First-principles data

Crystal, Symmetry, Case, Theory, Remark, Result
hcp Mg, -, "(11-20) top surface, current in that plane and perpendicular to [0001], single crystal with fully diffuse surfaces", r2SCAN + a Boltzmann size-effect model, not checked against measurements, resistivity of a 5 nm wide square wire at 295 K 25.4 uOhm cm; resistivity of a 10 nm wide square wire at 295 K 14.9 uOhm cm; resistivity of a 20 nm wide square wire at 295 K 9.48 uOhm cm
Σ31 (651)[-111] symmetric tilt grain boundary in fcc Rh, -, -, r2SCAN, -, shortest rhodium-rhodium distance 2.44 Å
AlF3 adsorbed on the W(110) surface, -, -, detailed balance with unit sticking on rev-vdW-DF2, this method missed its lab check on binding energies, log₁₀ of the desorption rate coefficient in s⁻¹ at 200 °C -3.8; log₁₀ of the desorption rate coefficient in s⁻¹ at 300 °C -0.3; log₁₀ of the desorption rate coefficient in s⁻¹ at 400 °C 2.2
initially bare TiN(100) after replacing 2.8 N per nm² with O, -, "reaction N(surface) + 1/2 O2(g) → O(surface) + 1/2 N2(g), 0.71 nm² cell", RPBE//r2SCAN+rVV10, not checked against measurements, mean energy change of the reaction on going from zero to this coverage -2.02 eV
solution-phase reaction H2O + AlCl2(AsH2)(H2O) → AsH3 + AlCl2(OH)(H2O) (solvent: water), -, "undissociated molecules at 1 mol/L in pure water, no explicit solvent", ωB97M-V/SMD//B3LYP-D4, checked against only a few measurements, ΔG of reaction (25 °C) -81.6 kJ/mol; electronic energy change of the reaction -62.5 kJ/mol
"Si(100)-(2×1), with one OH and one H on each dimer, and every OH on the same side of the row", -, "O atom (in CO2; bonded to C, and to Si of the surface) of reacted CO2 (inserted into a surface Si-Si bond), coverage 0.85 per nm²", r2SCAN+rVV10, other products may be lower, O–C bond length 1.36 Å; oxygen–silicon bond distance to the surface 1.68 Å; height h above the top non-H atom of the adsorbate-free slab -0.5 Å
Ag, Fm-3m, 1/2[1-10](111) slip, r2SCAN, -, magnitude of the slip vector 2.903 Å
an isolated pair of neutral He and Pt atoms, -, "lowest electronic state found, the interaction energy over the bare nuclei's repulsion", scalar-relativistic r2SCAN, "not checked against measurements; lacks spin-orbit coupling, which matters here", screening function Φ(R = 1.2 Å) 0.00262; screening function Φ(R = 1.3 Å) 0.00156; screening function Φ(R = 1.4 Å) 0.000951; screening function Φ(R = 1.5 Å) 0.000625; screening function Φ(R = 1.6 Å) 0.000481; screening function Φ(R = 1.8 Å) 0.000429
the aqueous oxidation of the Ge-Si bond of Ge(SiH3)(OH)2-SiH3 (a cluster model of SiGe) by H2O2, -, "1 further explicit water, etchant at 1 mol/L, multistep oxidation", ωB97M-V/C-PCM//B3LYP-D4, this method missed its lab check, "relative free energy of the product complex (PC) at 25 °C, with the sum of the isolated reactants set to zero -444.8 kJ/mol"
BaTiO3 perovskite with 2 Al on Ti sites and 1 oxygen vacancy per 8 f.u., -, "lowest arrangement found, stress-free, space group P4mm", DD-PBE0 on r2SCAN+rVV10 geometries, not checked against measurements, theoretical band gap 3.6 eV
amorphous ternary oxide containing indium and zinc in a mole ratio of 1 to 3, -, "O atom (bonded to 1 In and 4 Zn; 3.61 Å from the defect) at an O vacancy (charge 0; the missing O was bonded to 1 In and 3 Zn; nearest metals Zn at 1.8 Å, Zn at 1.8 Å, Zn at 1.8 Å, In at 2.2 Å and Zn at 3.1 Å)", r2SCAN, such values missed their lab check; a learned potential made the glass; includes a lasting rearrangement of the glass, ¹⁷O quadrupolar coupling constant C_Q 2.38 MHz; asymmetry η_Q of the quadrupole coupling tensor 0.56
RuF on B/Ru(0001) at an B precoverage of 23.6 atoms/nm², -, 1.02 nm² cell, RPBE//rev-vdW-DF2, the same calculation in rev-vdW-DF2 missed its lab check on clean surfaces; the layer has a lower arrangement that the search missed; the search may have missed a lower arrangement of the layer, "E_form (ref. Ru(s), HF(g), H2(g)) -0.68 eV; shift in adsorption energy vs. the clean surface (positive if weaker) -0.95 eV"